Computed values

According to MS0, TaVWRu (P4mm) (-4.5% uniaxial strain along [110]) has a D(E) averaged from about 0.2 eV below to about 0.2 eV above EF of 0.407 states/eV per atom, a mean Fermi speed of 3.791 10⁵ m/s, an energy difference ΔE with respect to the unstrained lattice of 29.80 meV atom⁻¹ and a uniaxial stress (tension positive) of -13.76 GPa.
According to r2SCAN+D3(BJ)-ATM, trigonal Ge3S3SeTe2 (P31m) has a D(E) averaged from about 0.2 eV below to about 0.2 eV above EF of 0.464 states/eV per atom.
According to r2SCAN-L, rhombohedral NiCoO2 (R-3m) (ε_biax = +3.6% in the (0001) plane) has a D(E) averaged from about 0.2 eV below to about 0.2 eV above EF of 0.288 states/eV per atom, a mean Fermi speed of 3.042 10⁵ m/s, an energy difference ΔE with respect to the unstrained lattice of 22.29 meV atom⁻¹ and a mean in-plane normal stress in the tension-positive convention of 10.35 GPa.
According to HSE06 hybrid DFT, rhombohedral V2Mo3 (R-3m) has a D(E) averaged from about 0.2 eV below to about 0.2 eV above EF of 0.473 states/eV per atom, a Hill-averaged shear modulus GH of 89.27 GPa, a polycrystalline Young's modulus (Hill) of 239.9 GPa, an elastic modulus C11 of 385.6 GPa, an elastic modulus C12 of 175.8 GPa and an elastic modulus C13 of 225.1 GPa.